Calculated properties

We ran ωB97X-D3(BJ) on gaseous SiHFCl2⁻ (doublet, anion of: dichlorofluorosilane) and found that its F–Si–H angle is 106 degrees.